We ran OFR2 on W<sub>3</sub>Mo (space group Pm-3n, no. 223) and found that its energy of formation is 0.12 eV/atom. When rhombohedral perovskite LaCuO<sub>3</sub> (uniaxial [0001] strain of +2.4%) is calculated with DFT-r2SCAN, the density of states within about 0.2 eV of the Fermi level is 0.260 states/eV per atom, the energy relative to the unstrained cell is 4.289 meV/atom and the uniaxial stress, positive in tension is 4.978 GPa. We ran r²SCAN+D3(BJ)-ATM on YAlGa (space group P-6m2, no. 187) (at the lattice parameters of YAlSi) (remark: doubtful) and found that its resistivity times mean free path, ρλ (along c) is 20.06 10⁻¹⁶ Ω m². We ran DFT-r2SCAN on CrRh<sub>4</sub>CuGa<sub>2</sub> (space group P4/mmm, no. 123) (under 5 GPa pressure) and found that its net moment is 0.00 μB/atom. We ran r²SCAN+SOC on In2Al3P2Sb3 (space group R3m) (at 0.5 GPa) and found that its volume is 27.6 Å³/atom. When Zr<sub>4</sub>CN<sub>3</sub> (space group P-3m1, no. 164) is calculated with DFT-r2SCAN, the density of states within about 0.2 eV of the Fermi level is 0.259 states/eV per atom. We ran DFT-HSE06 on CaRuSi<sub>2</sub> (space group P4/mmm, no. 123) (remark: without LO-TO splitting) and found that its top optical phonon is 407 cm-1. When Sr<sub>4</sub>PBiO (space group I4mm, no. 107) is calculated with DFT-PBEsol (remark: doubtful), the hole mass (harmonic mean over directions) is 0.277 m_e. We ran DFT-PBEsol on ZrSn<sub>2</sub>C<sub>3</sub> (space group Imm2, no. 44) and found that its mean electron mass is 0.33 m_e. When BaLa<sub>2</sub>Zn<sub>2</sub> (space group Cmmm, no. 65) (at the lattice parameters of BaCa<sub>2</sub>Zn<sub>2</sub>) is calculated with HSE12s (remark: without LO-TO splitting), the top optical phonon is 151 cm-1. When SrAgZnGa (space group R3m, no. 160) is calculated with RPA@r²SCAN, the energy of formation is -0.24 eV/atom. When Cu<sub>2</sub>HgSnS<sub>3</sub>Te (space group Cm, no. 8) is calculated with DFT-HSE06 (remark: doubtful), the computed band gap is 0.62 eV.